{"compound": "YAu₂InGa", "space_group": "P4/nmm", "method": "DFT-r2SCAN", "imaginary part of the interband dielectric function at 3 eV": 14, "imaginary part of the interband dielectric function at 5 eV": 6.6}
{"compound": "Ti₅Mn₄Al", "space_group": "P4/mmm", "method": "DFT-r2SCAN", "imaginary part of the interband dielectric function at 3 eV": 25, "imaginary part of the interband dielectric function at 5 eV": 9.1}
{"compound": "ordered Mg₀.₇₅Zn₀.₂₅", "space_group": "Cmcm", "method": "DFT-r2SCAN", "imaginary part of the interband dielectric function at 3 eV": 4.2, "imaginary part of the interband dielectric function at 5 eV": 0.86}
{"compound": "La2Pd5Ga", "space_group": "I4mm", "method": "DFT-r2SCAN", "imaginary part of the interband dielectric function at 3 eV": 11, "imaginary part of the interband dielectric function at 5 eV": 8.5}
{"compound": "ScPdSn", "space_group": "P6̄2c", "method": "DFT-r2SCAN", "imaginary part of the interband dielectric function at 0.5 eV": 21, "imaginary part of the interband dielectric function at 0.75 eV": 18, "imaginary part of the interband dielectric function at 1 eV": 35, "imaginary part of the interband dielectric function at 1.25 eV": 29, "imaginary part of the interband dielectric function at 1.5 eV": 26, "imaginary part of the interband dielectric function at 2 eV": 24}
{"compound": "Sc₄NCl₅", "space_group": "C2/m", "method": "DFT-r2SCAN", "imaginary part of the interband dielectric function at 3 eV": 3.3, "imaginary part of the interband dielectric function at 5 eV": 0.93}
{"compound": "La₃YAg₂", "space_group": "Pmc2₁", "method": "DFT-r2SCAN", "imaginary part of the interband dielectric function at 0.5 eV": 60, "imaginary part of the interband dielectric function at 0.75 eV": 46, "imaginary part of the interband dielectric function at 1 eV": 39, "imaginary part of the interband dielectric function at 1.25 eV": 37, "imaginary part of the interband dielectric function at 1.5 eV": 29, "imaginary part of the interband dielectric function at 2 eV": 19}
{"compound": "Y₃Ni₄Ga₂", "space_group": "C2/m", "method": "DFT-r2SCAN", "imaginary part of the interband dielectric function at 0.5 eV": 88, "imaginary part of the interband dielectric function at 0.75 eV": 52, "imaginary part of the interband dielectric function at 1 eV": 31, "imaginary part of the interband dielectric function at 1.25 eV": 22, "imaginary part of the interband dielectric function at 1.5 eV": 19, "imaginary part of the interband dielectric function at 2 eV": 17}
{"compound": "MgRh6Bi4", "space_group": "P-6m2", "method": "DFT-r2SCAN", "imaginary part of the interband dielectric function at 3 eV": 15, "imaginary part of the interband dielectric function at 5 eV": 7.8}
{"compound": "La5BiSe4", "space_group": "Immm", "method": "r²SCAN+rVV10", "imaginary part of the interband dielectric function at 3 eV": 4.4, "imaginary part of the interband dielectric function at 5 eV": 7.4}
{"compound": "Ti₃Ni₂Rh", "space_group": "P4/mmm", "method": "DFT-r2SCAN", "imaginary part of the interband dielectric function at 0.5 eV": 79, "imaginary part of the interband dielectric function at 0.75 eV": 72, "imaginary part of the interband dielectric function at 1 eV": 45, "imaginary part of the interband dielectric function at 1.25 eV": 27, "imaginary part of the interband dielectric function at 1.5 eV": 18, "imaginary part of the interband dielectric function at 2 eV": 9.8}
{"compound": "Sc₂HfTe₄", "space_group": "C2/m", "method": "r²SCAN+rVV10", "imaginary part of the interband dielectric function at 3 eV": 9.6, "imaginary part of the interband dielectric function at 5 eV": 8.1}